Calculated properties

orthorhombic CaCdCr2O6 (space group Pmc2_1, no. 26) was studied in r2SCAN meta-GGA, where its magnetic moment equals 0.40 μB per atom.
orthorhombic Ag5NiSn2 (space group Pmmn, no. 59) was studied in PET-OMat-S (machine-learned potential), where its lowest optical phonon at the zone centre (negative if imaginary) equals 11.06 cm⁻¹.
Within HSE06@PBE, rhombohedral Cs4HgCdTe2 (space group R-3m, no. 166) (biaxially strained by -2% in the (0001) plane) is found to have a calculated band gap of 2.23 eV.
trigonal VPtSe4 (space group P-3m1, no. 164) (in the SnPtSe4 lattice) was studied in PBE+D3(BJ), where its magnetic moment equals 0.22 μB per atom.
Experiment gives PbTiO3 (macedonite, tetragonal, P4mm) a density of 7.82 g/cm³ (natural mineral). Within GGA-PBE, tetragonal lead titanate (space group I4/mcm, no. 140) is found to have a density of 8.054 g/cm³, a mean distance to the nearest neighbour of 2.132 Å, a lattice constant a of 5.606 Å, a lattice constant c of 7.953 Å and a mean distance from the Pb site to its 12 nearest neighbours of 2.807 Å.
Within rev-vdW-DF2, trigonal WSn3Se3Te5 (space group P3m1, no. 156) is found to have a density of 7.165 g/cm³, a mean distance to the nearest neighbour of 2.877 Å, a lattice constant a of 3.759 Å, a lattice constant c of 26.80 Å and a mean distance from the Sn site to its 6 nearest neighbours of 2.938 Å.
cubic Zr3TiS8 (space group P-43m, no. 215) was studied in GGA-PBEsol, where its density equals 4.096 g/cm³, its mean distance to the nearest neighbour equals 2.458 Å, its lattice constant a equals 6.165 Å and its mean distance from the S site to its first shell of neighbours equals 2.495 Å.
GeO2 (space group Pccn) (+4.5% biaxial strain in the (001) plane) was studied in r2SCAN meta-GGA, where its electron effective mass equals 0.37 electron masses.
rhombohedral Bi2AlFeO6 (space group R3, no. 146) was studied in r2SCAN meta-GGA (remark: doubtful: it includes the strain energy of another functional's geometry), where its formation energy equals -1.90 eV per atom.
orthorhombic LiCaN (space group Pnma, no. 62) (biaxially strained by -1% in the (001) plane) was studied in PET-OMat-S (machine-learned potential), where its volume equals 14.2 Å³ per atom.
Within HSEsol, hexagonal SnSTe (space group P-6m2, no. 187) is found to have a calculated band gap of 0.00 eV.
orthorhombic silver sulfide bromide (space group Fmm2, no. 42) was studied in PET-OMAD-S (machine-learned potential), where its energy relative to the R3 structure equals 10.13 meV/atom.